Calculated properties

crystal	symmetry	system	method	remark	electron affinity (EA) [eV]
Sr₃Ba₃As₂P₄(112̄0) surface	No. 189	top layer 2 Ba, then Ba, from the bulk band edges	r2SCAN+rVV10	The ionisation energy lies outside the usual range, so it may be wrong	1.00
CoGeS	P21/c	(100) surface, ending in Ge over Co, from the bulk band edges	hybrid DFT (HSE06)	-	3.74
marinite Li₂MnS₂O₈(011) surface	-	top layer O, then Li, O, S and O, from the bulk band edges	r2SCAN+U	-	1.97
V₂MgO₅(001) surface	No. 63	top layer O, then V, from the bulk band edges	hybrid DFT (HSE06)	-	2.59
Sn₉TiO₂₀(101̄) surface	No. 12	top layer 5 O, then TiSn₉O₁₀, from the bulk band edges	hybrid DFT (HSE06)	-	5.60
Cs2CoO3	Cmce	(021) surface, ending in Cs over O (out of CoO), Cs, O, Co (out of CoO), O and 2 O, from the bulk band edges	r2SCAN+U	-	1.64
ordered PbZr₀.₄Ti₀.₆O₃(010) surface	No. 25	top layer half a plane of PbO, then ZrO₂, PbO and TiO₂, from the bulk band edges	hybrid DFT (HSE06)	-	2.74
ordered Mg₀.₇₅Zn₀.₂₅Te(210) surface	No. 215	top layer Te, then MgZn, from the bulk band edges	r2SCAN+rVV10	-	3.56
AlBa₂SbO₆(100) surface	No. 225	top layer AlSbO₄, then Ba₂O₂, from the bulk band edges	DFT (r2SCAN)	-	4.34
CaV2O6·4H2O	P-1	(001) surface, ending in H over H and O, from the bulk band edges	DFT (r2SCAN)	-	5.34
MnSrLi₃N₃(101̄4) surface	No. 148	top layer Li (out of LiN), then N (out of LiN) and Li, from the bulk band edges	hybrid DFT (HSE06)	-	1.00
brannerite-type ZnV2O6	C2/m	(20-1) surface, ending in O over V, from the bulk band edges	hybrid DFT (HSE06)	-	5.89
orthorhombic CrYO₃(001) surface	-	top layer O, then 2 O and Y, from the bulk band edges	hybrid DFT (HSE06)	-	1.26
SnIn₂Te(101) surface	No. 122	top layer half a plane of In, then Te, from the bulk band edges	r2SCAN+rVV10	-	4.55
PdLa₂BaO₅(100) surface	No. 127	top layer La, then 2 O, from the bulk band edges	DFT (r2SCAN)	-	-0.89
TaCaO₂N(010) surface	No. 26	top layer 2 O, then O, from the bulk band edges	DFT (r2SCAN)	-	3.16